Calculated properties

HgZn2Se3 [Imm2] by PET-OMAD-S (machine-learned potential) -> lowest zone-centre optic mode frequency (negative when imaginary) 33.71 cm-1
InGa3AlAs5 [Cm] by PET-OMAD-S (machine-learned potential) -> lowest zone-centre optic mode frequency (negative when imaginary) 47.44 cm-1
CaZn2Ge2 [P4/nmm] by PET-OMAD-S (machine-learned potential) -> lowest zone-centre optic mode frequency (negative when imaginary) 32.99 cm-1
ordered Hf0.5Zr0.5N [P4/mmm] by PBEsol -> lowest zone-centre optic mode frequency (negative when imaginary) 177.7 cm-1
magnesium metasilicate [C2/m] by rigid-ion Morse (force field) -> lowest zone-centre optic mode frequency (negative when imaginary) -166.5 cm-1
ordered In0.75Ga0.25Te0.25Se0.75 [Cm] by SevenNet-0+D3(BJ) (machine-learned potential) -> lowest zone-centre optic mode frequency (negative when imaginary) 23.41 cm-1
In5P4As [R3m] by MACE-MPA-0 (machine-learned potential) -> lowest zone-centre optic mode frequency (negative when imaginary) 35.99 cm-1
TiNbO4 [P-421m] by PBE -> lowest zone-centre optic mode frequency (negative when imaginary) 105.8 cm-1
Zn3STe2 [Cm] by PET-MAD-S 1.6 (machine-learned potential) -> lowest zone-centre optic mode frequency (negative when imaginary) 50.55 cm-1
ordered Hf0.5Zr0.5Si0.5Ge0.5 [Pmn2_1] by PET-MAD-S 1.6 (machine-learned potential) -> lowest zone-centre optic mode frequency (negative when imaginary) 103.0 cm-1
ordered Si1.5Ge0.5C [Cc] by PBEsol -> lowest zone-centre optic mode frequency (negative when imaginary) 136.7 cm-1
Co2SbAsS2 [P2_1] by PET-OMat-S (machine-learned potential) -> lowest zone-centre optic mode frequency (negative when imaginary) 111.3 cm-1